orthorhombic Ni3Ti2 (Cmcm), uniaxially strained by +1% along [100] by r2SCAN => density of states N(E) averaged over approximately EF ± 0.2 eV 0.669 states/eV per atom, energy relative to the unstrained structure 0.734 meV per atom, uniaxial tensile stress (negative in compression) 2.124 GPa